Pt2Co [No. 71] by r2SCAN => C_abs/V of a small sphere in water (400–700 nm) 12 μm²/μm³, C_abs/V of a small sphere in water (700–1350 nm) 3.1 μm²/μm³
Al2NiLu [No. 63] by r2SCAN => C_abs/V of a small sphere in water (400–700 nm) 17 μm²/μm³, C_abs/V of a small sphere in water (700–1350 nm) 4.6 μm²/μm³
PtZnAl [Cmcm] by r2SCAN => C_abs/V of a small sphere in water (400–700 nm) 21 μm²/μm³, C_abs/V of a small sphere in water (700–1350 nm) 4.3 μm²/μm³
Al4PdSr [No. 51] by r2SCAN => C_abs/V of a small sphere in water (400–700 nm) 10 μm²/μm³, C_abs/V of a small sphere in water (700–1350 nm) 3.3 μm²/μm³
Al3Ni4Mg [No. 123] by r2SCAN => C_abs/V of a small sphere in water (400–700 nm) 22 μm²/μm³, C_abs/V of a small sphere in water (700–1350 nm) 7.7 μm²/μm³
Sn4InPt3Ba2 [No. 115] by r2SCAN => C_abs/V of a small sphere in water (400–700 nm) 23 μm²/μm³, C_abs/V of a small sphere in water (700–1350 nm) 6.6 μm²/μm³
Pt3Mo [No. 123] by r2SCAN => C_abs/V of a small sphere in water (400–700 nm) 9.2 μm²/μm³, C_abs/V of a small sphere in water (700–1350 nm) 2.7 μm²/μm³
Ga8Rh2Co [No. 12] by r2SCAN => C_abs/V of a small sphere in water (400–700 nm) 11 μm²/μm³, C_abs/V of a small sphere in water (700–1350 nm) 6.0 μm²/μm³